Simulation summary

| compound | space group | case | functional | phonon frequency at which cumulative κ_lat reaches 50% of the total [cm^-1] | phonon frequency at which cumulative κ_lat reaches 90% of the total [cm^-1] |
|---|---|---|---|---|---|
| Sr6Te5Se | C2/m | for T = 300 K | r2SCAN+rVV10 | 50 | 91 |
| AlCr4Se8 | F-43m | for T = 300 K | r2SCAN | 40 | 90 |
| YbClF | P4/nmm | for T = 600 K | r2SCAN | 49 | 266 |
| SrBiVO5 | P-1 | for T = 300 K | r2SCAN | 38 | 218 |